crystal, case, theory, remark, "energy of the initial state relative to the neutral dangling bond alone, H2 in the gas and an electron at the conduction edge of Si0.75Ge0.25 [eV]", "energy of the transition state relative to the neutral dangling bond alone, H2 in the gas and an electron at the conduction edge of Si0.75Ge0.25 [eV]"
SiO2 on Si0.75Ge0.25(001) pseudomorphic to Si, "Si dangling bond (backed by two Si and one Ge, a centre of the Pb family) near the interface, 0.9 Å into the Si0.75Ge0.25 from interface 1, total charge -1, reaction: Si-H + H in a bond of the channel → bare Si + H2", DFT (r2SCAN), one path at one site in one model; the bonds that change differ from those named; the same calculation in HSE06 missed its lab check, -0.13, 0.69